{"compound": "unsupported (100) nanosheet comprising 3 cationic layers of m-ZrO2 (P21/c)", "system": "without adsorbed species", "method": "r2SCAN+rVV10", "remark": "not checked against measurements", "mean Bader charge of the cations in cation layer 1 from the higher-vacuum-level face [e]": 2.59, "mean Bader charge of the cations in cation layer 2 from the higher-vacuum-level face [e]": 2.66, "mean Bader charge of the cations in cation layer 3 from the higher-vacuum-level face [e]": 2.60}
{"compound": "diamond (C)", "system": "substitutional Ni (Ni_C), total magnetization (μB): 1 for q = +1, 2 for q = 0", "method": "DD-r2SCAN", "remark": "the spin is unsure; such values missed their lab check", "E_em^vert (e⁻ capture, initial q = +1) [eV]": 3.88, "vertical optical transition energy for electron ionization at q = 0 [eV]": 4.31, "vertical emission energy for radiative hole capture at charge state 0 [eV]": 1.28, "E_abs for hole photoemission to the valence band from q = +1 (vertical) [eV]": 1.70}
{"compound": "amorphous oxide with a metal composition of In:Ga:Zn = 4:2:3", "system": "Ga atom (neighbours O at 1.82, 1.91 and 1.95 Å; H at 1.57 Å; nearest metal Zn at 2.97 Å; 1.57 Å from the defect) at an O vacancy holding one H (charge -1; as H on metal; the missing O was bonded to 1 In, 1 Ga and 1 Zn; nearest metals Zn at 1.8 Å, In at 1.8 Å, In at 2.8 Å, In at 2.9 Å and Ga at 3.1 Å)", "method": "HSE06 ΔSCF on r2SCAN geometries", "remark": "not checked against measurements; a learned potential made the glass; metals trap two of the electrons, and in HSE06 such forms are almost never as stable as charge +1; without the cell's charged background, about 0.2 eV higher per unit of positive charge", "Ga 2p core-level binding energy shift relative to the Ga average in the defect-free film [eV]": 0.06}
{"compound": "(111)-oriented CoSi2 with a bare surface ending in the atomic planes Si, Co, Si", "system": "C atom (in C8H21N2Si; bonded to 3 H and C; one of 6 alike) of reacted SiH2(NHtBu)2 (split into C8H21N2Si (on Co and Si) and H (on Co and Si)), coverage = 0.91/nm2", "method": "RPBE ΔSCF on r2SCAN+rVV10 geometries", "remark": "its lab check passed, but had no case like this; other products may be lower", "C 1s core-level binding energy relative to E_F (calibrated against one experimental peak) [eV]": 284.75}
{"compound": "amorphous SiO2 with 4.1 OH per nm²", "system": "reaction WF6 → WF5* + F* at a full inhibitor layer of (dimethylamino)trimethylsilane (bound by SiMe3(NMe2) + H* → SiC3H9* + C2H7N; 2.8 per nm²), 1.45 nm² cell", "method": "ωB97M-V//r2SCAN+rVV10", "remark": "not checked against measurements; one patch of a glass that a learned potential made; the slab has a lower form", "energy of the adsorbed products relative to the separated reactants [eV]": 0.43}
{"compound": "one W atom on free-standing graphene with a divacancy whose 4 rim atoms are replaced by N", "method": "RPBE on r2SCAN+rVV10 geometries", "remark": "not checked against measurements; leaving the opening costs more", "through-sheet diffusion barrier from where the atom lands [eV]": 0.67}
{"compound": "Si(CH3)3Cl/MgO(100) (clean surface)", "system": "coverage 0.71 per nm², reacted: split into SiC3H9 (on O) and Cl (on Mg), 1 Si-Cl bond opened", "method": "ωB97M-V//r2SCAN+rVV10", "remark": "not checked against measurements; other products may be lower", "energy change on reactive adsorption of the gas-phase molecule (negative if exothermic) [eV]": -1.02}
{"compound": "CH3C adsorbed on Si-terminated HfSi(210) (axes b < c < a)", "method": "r2SCAN+rVV10//rev-vdW-DF2", "remark": "the same calculation in rev-vdW-DF2 missed its lab check", "formation energy relative to CH4(g) and H2(g) [eV]": 1.81}
{"compound": "a-InGaZnO4 (cooling rate 3 K/ps)", "system": "In atom (neighbours O at 2.14, 2.18, 2.19, 2.23, 2.24 and 2.35 Å; nearest metal Ga at 2.96 Å; 4.55 Å from the defect) at interstitial H (charge 0; as H on metal; nearest metals Zn at 1.8 Å, Zn at 1.9 Å, In at 2.5 Å, Ga at 2.8 Å and Zn at 3.4 Å)", "method": "DFT (r2SCAN)", "remark": "a learned potential made the glass; the structure isn't a minimum in HSE06; this method's Ga and In couplings were 30 to 70% too small in two measured radicals; the isotropic part lacks core polarization; this form is never the stable one in HSE06", "isotropic ¹¹⁵In HFCC [MHz]": -33.9, "¹¹⁵In hyperfine coupling tensor principal component (smallest in magnitude) [MHz]": -31.8, "¹¹⁵In hyperfine interaction along the principal axis of second-strongest coupling [MHz]": -34.6, "¹¹⁵In HFCC (largest-magnitude principal component) [MHz]": -35.3}
{"compound": "amorphous ternary oxide containing gallium and zinc in a mole ratio of 1 to 5", "system": "Zn atom (bonded to 4 O; 3.32 Å from the defect) at an O vacancy holding one H (charge -1; as H on metal; the missing O was bonded to 1 Ga and 3 Zn; nearest metals Zn at 1.4 Å, Zn at 1.9 Å, Zn at 2.0 Å, Ga at 2.3 Å and Zn at 3.3 Å)", "method": "HSE06 on r2SCAN geometries", "remark": "such values missed their lab check; a learned potential made the glass; it may ionize in a larger cell; metals trap two of the electrons, and in HSE06 such forms are almost never as stable as charge +1", "⁶⁷Zn quadrupole coupling constant (C_Q) [MHz]": 20.1}
{"compound": "SiH3(NiPr2) adsorbed on θ-TaN(0001) whose next N layer is fully replaced by NH", "system": "non-dissociative adsorption, θ = 1.12 nm⁻²", "method": "r2SCAN+rVV10", "remark": "an idealized termination", "adsorbate charge state from Bader charge analysis (net charge, electron gain negative) [e]": -0.01, "work function change upon adsorption [eV]": 0.48}
{"compound": "cleavage of the Si–N bond of the silicon nitride cluster model Si(NH2)3-NHSiH3 by HCl in aqueous solution", "system": "3 more waters included explicitly, 1 mol dm⁻³ etchant with its components already associated, proceeds associatively", "method": "LC-ωPBE-D3(BJ)/SMD//B3LYP-D4", "remark": "this method missed its lab check; the change with temperature is unreliable; probably overstates the barrier, as another protonated group would leave first; ωB97M-V's Si-N barriers are far below those from measured etch rates", "log₁₀(k_TST/s⁻¹) per bond (80 °C, [preassociated etchant] = 1 M)": -7.9}